DFT results

When an In atom (neighbours O at 2.11, 2.11, 2.12 and 2.17 Å; nearest metal Zn at 3.06 Å; 2.14 Å from the defect) at an O vacancy (charge +1; the missing O was bonded to 2 In, 1 Ga and 1 Zn; nearest metals In at 2.1 Å, In at 2.2 Å, Ga at 2.4 Å, Zn at 2.5 Å and In at 3.2 Å) in a-InGaZnO$_{4}$ is calculated with DFT (r2SCAN) (remark: a learned potential made the glass; this form is never the stable one in HSE06), the s-projected atomic spin population (PAW sphere) is 0.043 electrons, the p component of the local spin magnetization in the PAW sphere is 0.034 electrons and the d component of the site-projected spin magnetisation (PAW sphere) is 0.012 electrons. When an In atom (neighbours O at 2.13, 2.16, 2.20, 2.21, 2.23 and 2.36 Å; nearest metal Ga at 3.16 Å; 2.63 Å from the defect) at interstitial H (charge 0; as H on metal; nearest metals Ga at 1.9 Å, In at 2.4 Å, In at 2.5 Å, In at 2.6 Å and Ga at 2.9 Å) in amorphous 3:2:1 indium-gallium-zinc oxide is calculated with DFT (r2SCAN) (remark: a learned potential made the glass; this form is never the stable one in HSE06), the s-projected atomic spin population (PAW sphere) is -0.002 electrons, the p component of the local spin magnetization in the PAW sphere is -0.003 electrons and the d component of the site-projected spin magnetisation (PAW sphere) is -0.001 electrons. We ran LAK on r2SCAN geometries on a Ga atom (neighbours O at 1.86, 1.91, 1.93, 1.99 and 2.18 Å; nearest metal Ga at 3.01 Å; 4.44 Å from the defect) at an O vacancy (charge +1; the missing O was bonded to 3 Ga; nearest metals Ga at 1.7 Å, Ga at 1.9 Å, Ga at 2.1 Å, Ga at 2.8 Å and Zn at 3.1 Å) in a-Ga-Zn-O (cation ratio Ga:Zn = 5:1) (remark: a learned potential made the glass; this form is never the stable one in HSE06) and found that its s-projected atomic spin population (PAW sphere) is 0.004 electrons, its p component of the local spin magnetization in the PAW sphere is 0.003 electrons and its d component of the site-projected spin magnetisation (PAW sphere) is 0.001 electrons. We ran LAK on r2SCAN geometries on a Ga atom (neighbours O at 1.88, 1.88, 1.91, 2.02 and 2.12 Å; nearest metal Ga at 2.98 Å; 2.51 Å from the defect) at interstitial H (charge 0; as H on metal; nearest metals Ga at 1.8 Å, Ga at 2.5 Å, Ga at 2.5 Å, Ga at 2.8 Å and Ga at 3.0 Å) in a-Ga$_{2}$O$_{3}$ (remark: a learned potential made the glass; this form is never the stable one in HSE06) and found that its s-projected atomic spin population (PAW sphere) is -0.002 electrons, its p component of the local spin magnetization in the PAW sphere is -0.003 electrons and its d component of the site-projected spin magnetisation (PAW sphere) is 0.000 electrons. When a Zn atom (neighbours O at 1.94, 1.95, 1.97 and 1.99 Å; nearest metal Ga at 2.83 Å; 2.58 Å from the defect) at interstitial H (charge 0; as H on metal; nearest metals Zn at 1.8 Å, Zn at 1.8 Å, Zn at 2.0 Å, Zn at 2.6 Å and Ga at 2.8 Å) in a-Ga-Zn-O (cation ratio Ga:Zn = 1:2) is calculated with HSE06 on r2SCAN geometries (remark: a learned potential made the glass; the structure isn't a minimum in HSE06; this form is never the stable one in HSE06), the s-projected atomic spin population (PAW sphere) is -0.002 electrons, the p component of the local spin magnetization in the PAW sphere is -0.003 electrons and the d component of the site-projected spin magnetisation (PAW sphere) is 0.000 electrons.